First-principles data

Cu4GeP10 in R3m
functional: HSE06
computed least direct gap: 1.44 eV
computed band gap with spin-orbit coupling: 0.71 eV

Tl3Mg2F7 in I4/mmm
functional: HSE06
computed least direct gap: 4.64 eV
computed band gap with spin-orbit coupling: 4.42 eV
computed least direct gap with spin-orbit coupling: 4.43 eV